Q: What does r2SCAN meta-GGA give for a (001)-oriented CuRhZr surface (#129)?
A: The surface energy is 1.54 J/m².

Task: estimate the r2SCAN+rVV10 result for a (010)-oriented Al$_{4}$CO$_{4}$ surface (#36).
Answer: surface energy 1.60 J/m²